Computed values

| Formula | Method | Remark | Chemisorption or physisorption energy (negative if bound) [eV] | Reaction energy to form it from the gases HI, SiH4 and H2 [eV] |
|---|---|---|---|---|
| SiH2I2/C54-TiSi2(131) (Si/Ti-terminated, axis convention a < b < c) | rev-vdW-DF2 | this method missed its lab check; an adsorbate has partly split; some starts fell apart, so it may be short-lived | -2.29 | -3.62 |